Computed values

| compound | case | functional | remark | result |
|---|---|---|---|---|
| the gas-phase dissociative ionization e⁻ + Co(allyl)(CO)2 → Co(allyl)(CO)⁺ + CO + 2 e⁻ | - | r2SCAN-D4//ωB97X-D3(BJ) | not checked against measurements; the double hybrid and the other functionals disagree | thermochemical threshold energy at 0 K 9.17 eV |
| Si-terminated fluorite NiSi2(111) / 7 atomic planes of N-terminated rock-salt TiN(111) / Si-terminated fluorite NiSi2(111) junction | stack listed bottom to top, 7:12:7 surface unit cells, maximum strain 1.9%, twist between close-packed rows of successive crystals 11° then 11°, leads aligned | PBEsol + Landauer transport | the same calculation in r2SCAN missed its lab check on sharp joins of pure metals; an idealized interface | specific resistance 3.23 fΩ m²; mean electron reflection probability 65.9 %; Landauer conductance per area 0.2039 ×10¹⁵ S/m² |
| EtOH adsorbed on bare amorphous InGaZnO4 | adsorbed without dissociation, 0.86/nm² | ωB97M-V//r2SCAN+rVV10 | not checked against measurements; one small patch, and a learned potential made the glass | adsorption energy (negative if bound) -1.68 eV |
| NH2/NH-terminated amorphous Si3N4 (4.3 NH2/nm², 4.3 NH/nm²) | 1-octanethiol adsorbed, slab cell with a surface area of 2.33 nm² | transition-state theory on optB88-vdW//r2SCAN+rVV10 | not checked against measurements; one patch of a glass that a learned potential made; the slab has a lower form | Arrhenius activation energy of molecular desorption (250 °C) 1.14 eV; log10 of the rate constant of molecular desorption in s⁻¹ (150 °C) 5.8; log10 of the rate constant of molecular desorption in s⁻¹ (250 °C) 8.4; log10 of the rate constant of molecular desorption in s⁻¹ (350 °C) 10.1; log10 of the rate constant of molecular desorption in s⁻¹ (450 °C) 11.3 |
| aqueous conversion of [Sn(NH2OH)(H2O)5]²⁺ (distorted pentagonal pyramidal, singlet, ligand bound by 1 O on N, protonated at amine N) to [Sn(NH2OH)(H2O)3]²⁺ (seesaw, singlet, ligand bound by 1 O on N, protonated at amine N) | balanced by liquid water; ligand, in any protonation state: hydroxylamine | LC-ωPBE-D3(BJ)/SMD//B3LYP-D4 with no outer waters | not checked against measurements | standard Gibbs energy change at 25 °C -14.0 kJ/mol |
| reaction H2O* + O* → 2 OH* on Mo(110) precovered with 10.7 O per nm² | lateral cell area: 1.12 nm² | optB88-vdW//rev-vdW-DF2 | not checked against measurements; the layer rearranges into a lower form than its reference; the layer has a lower arrangement that the search missed | reaction energy (each species adsorbed separately) -0.47 eV |
| MoO(NH)(OH)Cl2(ad) → Mo(NH)(OH)Cl2(ad) + O(ad) on β-Mo2N(001) (Mo/N-terminated) | - | rev-vdW-DF2 | - | Mo-O distance in the transition state (breaking bond) 3.04 Å; magnitude of the transition state's imaginary frequency (rigid slab) 145 cm-1; net Bader charge on the adsorbate in the transition state -1.80 e; zero-point correction to the forward barrier -0.02 eV |
| CH2NH2(ads) → CH2(ads) + NH2(ads) on Al3Ti(110) with Al termination | - | r2SCAN+rVV10//rev-vdW-DF2 | the same calculation in rev-vdW-DF2 missed its lab check | activation barrier from the adsorbed reactant 1.34 eV |